DFT results

ZnCdN12 [P1]
functional: GGA-PBEsol
remark: doubtful: the cell and its end members may not have kept one structure
energy of mixing from ZnN6 and CdN6 in the C2 structure: 2.328 meV/atom